Calculated properties

1. a-GaZnO (Ga:Zn = 2:1), O atom (bonded to 2 Ga and 1 Zn; 3.13 Å from the defect) (the lower in shift of 2 such) at an O vacancy holding two H (charge +2; as one H on metal and a hydroxyl; the missing O was bonded to 2 Ga and 2 Zn; nearest metals Ga at 1.9 Å, Zn at 1.9 Å, Ga at 2.4 Å, Zn at 2.5 Å and Zn at 3.3 Å): r2SCAN (remark: not checked against measurements; a learned potential made the glass; without the cell's charged background, about 0.2 eV higher per unit of positive charge; with the core hole its sign may differ) initial-state O 1s binding-energy shift (relative to its element's mean in the defect-free film) -0.42 eV, initial-state O 1s binding-energy shift (relative to the same atom without the defect) -0.30 eV